DFT results

Sb_Sn in a puckered SnS single layer without substrate
functional: dielectric-dependent range-separated hybrid r2SCAN
stable defect charge q (EF = midgap): 1 e
most positive stable charge state: 1 e
most negative thermodynamically stable charge: -1 e

O2 on P's site in free-standing monolayer phosphorene
functional: dielectric-dependent range-separated hybrid r2SCAN
stable defect charge q (EF = midgap): 0.00 e
most positive stable charge state: 1 e
most negative thermodynamically stable charge: -1 e

Zr on Mo's site beside a vacancy of Se in free-standing monolayer 2H-MoSe2
functional: r2SCAN+rVV10
stable defect charge q (EF = midgap): -1 e

CN_S defect in free-standing single-layer 2H-MoS₂
functional: dielectric-dependent range-separated hybrid r2SCAN
stable defect charge q (EF = midgap): 0.00 e
most positive stable charge state: 1 e
most negative thermodynamically stable charge: -1 e

vacancy of Pd in free-standing monolayer PdSe2 (pentagonal)
functional: r2SCAN+rVV10
stable defect charge q (EF = midgap): 0.00 e

yttrium atom replacing hafnium in a free-standing 1T-HfS₂ monolayer
functional: dielectric-dependent range-separated hybrid r2SCAN
stable defect charge q (EF = midgap): -1 e
most positive stable charge state: 1 e
most negative thermodynamically stable charge: -1 e

substitutional N on the O site in freestanding BiOCl monolayer
functional: HSE06
remark: a further charge may be stable
stable defect charge q (EF = midgap): -1 e
most positive stable charge state: 2 e
most negative thermodynamically stable charge: -1 e

selenium interstitial embedded in the layer of an unsupported 1T-PtSe₂ monolayer
functional: r2SCAN+rVV10
remark: a further charge may be stable
stable defect charge q (EF = midgap): 0.00 e